Simulation summary

When Ta3Cr2Mo4 [P-3m1] (+2.25% uniaxial strain along [1-100]) is calculated with r2SCAN+SOC, the calculated energy band gap is 0.0 eV.